Formula; Symmetry; Method; Volume per atom [Å³/atom]
U₂TiC₂; #63; r2SCAN; 13.7